DFT-r2SCAN run on Sr2Rh4SnSb3 (P-4m2), antimony-121 Mössbauer spectra finished: mean IS (vs. InSb) = 1.72 mm/s
DFT-r2SCAN run on La2Cu2Al3 (C2/m) finished: unscreened Drude plasma frequency ħω_p = 3.50 eV, lowest of the three principal unscreened plasma energies = 2.99 eV, first (lowest) plasmon energy = 12.73 eV, −ε′/ε″ (633 nm) = 0.03, solar absorptance α_s (opaque) = 40 %, VLT (10 nm film) = 19 %
DFT-r2SCAN run on CrCo2GaC (P4/mmm) finished: interband ε_2 at 3 eV = 11, interband ε_2 at 5 eV = 13
DFT-r2SCAN run on Zn2GeF8 (C2/m) finished: mean Bader basin volume V_Bader of Zn = 8.8 Å^3, mean Bader basin volume V_Bader of Ge = 5.4 Å^3, mean Bader basin volume V_Bader of F = 12.8 Å^3
DFT-HSE06 run on Li2NiCr3O8 (R-3m) finished: theoretical band gap = 0.89 eV
DFT-r2SCAN run on HfTi2B6 (P6/mmm) finished: unscreened Drude plasma frequency ħω_p = 3.95 eV, lowest of the three principal unscreened plasma energies = 3.79 eV, first (lowest) plasmon energy = 22.66 eV, solar absorptance α_s (opaque) = 43 %, VLT (10 nm film) = 22 %, spectral extent of optical hyperbolicity = 0.00 eV
r²SCAN+rVV10 run on CaBi2S4 (Pnma) finished: shear modulus of elasticity = 20.0 GPa, Young's modulus of elasticity = 53.3 GPa, Poisson's ratio = 0.33, calculated density = 5.54 g/cm^3, bulk modulus under hydrostatic loading = 53.4 GPa, universal anisotropy factor A_U = 1.3
r²SCAN+rVV10 run on CuAu-I ordered InGaAs2 finished: V_zz(In) = -2.79 ×10²¹ V/m², electric field gradient asymmetry η at the indium nucleus = 0.00, abs(C_Q) for In = 52.1 MHz, highest zero-field quadrupole resonance frequency of the In nuclei = 8.69 MHz, V_zz(Ga) = 1.33 ×10²¹ V/m², electric field gradient asymmetry η at the gallium nucleus = 0.00
DFT-r2SCAN run on Y4RuIr (P2_1/c) finished: optical absorption per unit volume of a small spherical particle in water between 400 and 700 nm = 16 μm²/μm³, optical absorption per unit volume of a small spherical particle in water between 700 and 1350 nm = 5.2 μm²/μm³
DFT-r2SCAN run on Au9ZnIn2 (P-1) finished: NN Au–Zn separation = 2.59 Å, shortest Au–Au distance = 2.78 Å, NN Au–In separation = 2.79 Å
DFT-r2SCAN run on HfCrGa5 (P4/mmm) finished: total magnetic moment per atom = 0.00 Bohr magnetons per atom
DFT-HSE06 run on Rb2CaSn2S4 (C2/m) finished: theoretical minimum direct band gap = 1.49 eV, theoretical fundamental gap including spin–orbit effects = 1.38 eV, theoretical spin-orbit-corrected direct band-gap energy = 1.48 eV
DFT-r2SCAN run on YNiIn (Pnma) finished: V_zz(In) = 8.98 ×10²¹ V/m², electric field gradient asymmetry η at the indium nucleus = 0.79, abs(C_Q) for In = 168 MHz, highest zero-field quadrupole resonance frequency of the In nuclei = 26.5 MHz
r²SCAN+rVV10 run on Y3AuS (Pnma) finished: partial DOS of Y 4d states at E_F per eV and Y atom = 0.58, partial DOS of Au 5d states at E_F per eV and Au atom = 0.041, partial DOS of S 3p states at E_F per eV and S atom = 0.039
r²SCAN+rVV10 run on Pb2(C2O4)Br2 (C2/m) finished: energy spacing of the two uppermost valence bands = 0.09 eV
r²SCAN with spin–orbit coupling run on LiBrF6 (C2/m) finished: spin splitting of the valence band = 0.00 meV, valence-band spin-splitting coefficient α = 0.00 eV Å, conduction-band spin splitting Δ_c = 0.00 meV, spin-splitting coefficient α for conduction electrons = 0.00 eV Å